{"compound": "A15 trichromium silicide", "method": "DFT (PBEsol)", "density of states N(E) averaged over approximately E_F ± 0.4 eV [states/eV per atom]": 0.679}
{"compound": "HfNiZn11", "space_group": "P-1", "system": "neutral zinc vacancy (next to 2 Ni and 8 Zn), 26-atom cell", "method": "vdW-DF2", "density of states N(E) averaged over approximately E_F ± 0.4 eV [states/eV per atom]": 0.370}
{"compound": "Hf6CoP2", "space_group": "P31m", "system": "hafnium-site tantalum (14-fold site), 1 in 18", "method": "DFT-LDA", "density of states N(E) averaged over approximately E_F ± 0.4 eV [states/eV per atom]": 0.721}
{"compound": "V5Ru6Si", "space_group": "Cmmm", "system": "neutral V vacancy (next to 8 Ru), 36-atom cell", "method": "DFT-LDA", "density of states N(E) averaged over approximately E_F ± 0.4 eV [states/eV per atom]": 0.983}
{"compound": "Ca2PdZn7", "space_group": "C222", "system": "calcium-site strontium, 1 in 6", "method": "DFT (PBEsol)", "remark": "doubtful", "density of states N(E) averaged over approximately E_F ± 0.4 eV [states/eV per atom]": 0.401}
{"compound": "Al2AsSb", "space_group": "R-3m", "method": "HSE06 hybrid DFT", "density of states N(E) averaged over approximately E_F ± 0.4 eV [states/eV per atom]": 0.295}
{"compound": "SrMg8Zn4", "space_group": "C2/m", "system": "neutral magnesium vacancy (12-fold site), 26-atom cell", "method": "MS-PBEl", "density of states N(E) averaged over approximately E_F ± 0.4 eV [states/eV per atom]": 0.402}
{"compound": "Nb2TaW6", "space_group": "C2/m", "method": "r2SCAN meta-GGA", "density of states N(E) averaged over approximately E_F ± 0.4 eV [states/eV per atom]": 0.447}
{"compound": "In2AlSb3", "space_group": "Cmc21", "method": "MS0", "density of states N(E) averaged over approximately E_F ± 0.4 eV [states/eV per atom]": 0.344}
{"compound": "Nb2WSi6", "space_group": "C222", "system": "silicon-site aluminum (next to 2 Nb, 9 Si and 3 W), 2.08% Al", "method": "r2SCAN meta-GGA", "density of states N(E) averaged over approximately E_F ± 0.4 eV [states/eV per atom]": 0.293}
{"compound": "VMoO5", "space_group": "P4/n", "system": "Fe substituting for V, 1 in 4", "method": "rVV10", "remark": "doubtful: the moment doesn't fit the electron count, so bands are partly filled on this k-mesh", "density of states N(E) averaged over approximately E_F ± 0.4 eV [states/eV per atom]": 0.171, "degree of spin polarisation around E_F [%]": 35.90, "total magnetic moment per cell [μ_B]": 6.772, "largest atomic spin magnetic moment [μ_B]": 3.510}
{"compound": "Sc2CuGa2", "space_group": "P4/mbm", "system": "neutral Cu vacancy, 30-atom cell", "method": "HSE06 hybrid DFT", "density of states N(E) averaged over approximately E_F ± 0.4 eV [states/eV per atom]": 0.483}
{"compound": "Heusler TaCo2Al", "system": "aluminum-site nickel, 1 in 8", "method": "r2SCAN meta-GGA", "remark": "doubtful", "density of states N(E) averaged over approximately E_F ± 0.4 eV [states/eV per atom]": 0.358, "degree of spin polarisation around E_F [%]": 65.89, "total magnetic moment per cell [μ_B]": 13, "largest atomic spin magnetic moment [μ_B]": 1.073}
{"compound": "A15 V3Ir", "space_group": "Pm-3n", "system": "Rh substituting for Ir, 1 in 8", "method": "DFT (PBEsol)", "density of states N(E) averaged over approximately E_F ± 0.4 eV [states/eV per atom]": 0.843}
{"compound": "GdFe2", "space_group": "Fd-3m", "system": "neutral carbon in an interstitial position, 24-atom cell", "method": "DFT (PBEsol)", "density of states N(E) averaged over approximately E_F ± 0.4 eV [states/eV per atom]": 1.130, "degree of spin polarisation around E_F [%]": -27.74, "total magnetic moment per cell [μ_B]": 78.3, "largest atomic spin magnetic moment [μ_B]": 6.788}
{"compound": "La2ZrScBiSb", "space_group": "Imm2", "method": "r2SCAN meta-GGA", "density of states N(E) averaged over approximately E_F ± 0.4 eV [states/eV per atom]": 1.272, "G_H [GPa]": 29.19, "Hill-averaged Young's modulus [GPa]": 76.32, "mixing enthalpy with respect to I4mm La2Sc2BiSb and I4mm La2Zr2BiSb [meV atom⁻¹]": 27.83, "Poisson's ratio (Voigt–Reuss–Hill average)": 0.307, "polycrystalline P-wave velocity [km s⁻¹]": 3.862}
{"compound": "ScPt6Zn", "space_group": "P4/mmm", "system": "zinc-site mercury, 1 in 4", "method": "DFT (PBEsol)", "density of states N(E) averaged over approximately E_F ± 0.4 eV [states/eV per atom]": 0.690}
{"compound": "Cr3Ir", "space_group": "Pm-3n", "system": "Al substituting for Ir, 1 in 8", "method": "optB88-vdW", "density of states N(E) averaged over approximately E_F ± 0.4 eV [states/eV per atom]": 1.294}
{"compound": "MgLa2Zn3Al4", "space_group": "P-4m2", "method": "optPBE-vdW", "density of states N(E) averaged over approximately E_F ± 0.4 eV [states/eV per atom]": 0.350}
{"compound": "BaSrTa2Ir2", "space_group": "P4mm", "method": "r2SCAN meta-GGA", "density of states N(E) averaged over approximately E_F ± 0.4 eV [states/eV per atom]": 0.798, "mixing enthalpy with respect to P4/nmm SrTaIr and P4/nmm BaTaIr [meV atom⁻¹]": 8.631}
{"compound": "Ca2IrCuN", "space_group": "P4/mmm", "system": "neutral nitrogen vacancy, 30-atom cell", "method": "SG4", "density of states N(E) averaged over approximately E_F ± 0.4 eV [states/eV per atom]": 0.386}
{"compound": "Ru3RhPt2", "space_group": "P3m1", "method": "OFR2", "density of states N(E) averaged over approximately E_F ± 0.4 eV [states/eV per atom]": 1.071}
{"compound": "RuCoGaGe", "space_group": "F-43m", "system": "Hg substituting for Ga, 1 in 8", "method": "HSE06 hybrid DFT", "density of states N(E) averaged over approximately E_F ± 0.4 eV [states/eV per atom]": 0.216}
{"compound": "YCuBC", "space_group": "P4/nmm", "system": "copper-site manganese, 1 in 8", "method": "r2SCAN meta-GGA", "density of states N(E) averaged over approximately E_F ± 0.4 eV [states/eV per atom]": 0.267}
{"compound": "La2AsSb", "space_group": "P63/mmc", "system": "neutral antimony vacancy, 32-atom cell", "method": "mTASK", "density of states N(E) averaged over approximately E_F ± 0.4 eV [states/eV per atom]": 0.279}
{"compound": "Ti2MnFePt2Ga2", "space_group": "P-4m2", "system": "manganese-site vanadium, 1 in 4", "method": "DFT (PBEsol)", "density of states N(E) averaged over approximately E_F ± 0.4 eV [states/eV per atom]": 0.516, "degree of spin polarisation around E_F [%]": -4.12, "total magnetic moment per cell [μ_B]": 6.353, "largest atomic spin magnetic moment [μ_B]": 1.545}
{"compound": "Ti3Rh2NiGaAl2", "space_group": "Amm2", "system": "neutral nitrogen in an interstitial position, 27-atom cell", "method": "HSE06 hybrid DFT", "density of states N(E) averaged over approximately E_F ± 0.4 eV [states/eV per atom]": 0.286}
{"compound": "HfV2H4", "space_group": "I41/a", "system": "vanadium-site nickel, 25% Ni", "method": "HSE06 hybrid DFT", "density of states N(E) averaged over approximately E_F ± 0.4 eV [states/eV per atom]": 0.308}
{"compound": "Zr3TiRh4", "space_group": "P4/mmm", "method": "SCAN+rVV10", "density of states N(E) averaged over approximately E_F ± 0.4 eV [states/eV per atom]": 0.976}
{"compound": "HfZr4NbN6", "space_group": "P3m1", "system": "nitrogen-site phosphorus (site 6 of 6), 1 in 18", "method": "HSE03", "density of states N(E) averaged over approximately E_F ± 0.4 eV [states/eV per atom]": 0.291}
{"compound": "ZrPtSe2Te2", "space_group": "P-3m1", "system": "neutral platinum vacancy, 24-atom cell", "method": "HISS", "density of states N(E) averaged over approximately E_F ± 0.4 eV [states/eV per atom]": 0.194}
{"compound": "TiCo2Ni3Al4", "space_group": "P4mm", "system": "aluminum-site lead (site 3 of 4), 1 in 16", "method": "r2SCAN meta-GGA", "density of states N(E) averaged over approximately E_F ± 0.4 eV [states/eV per atom]": 0.646}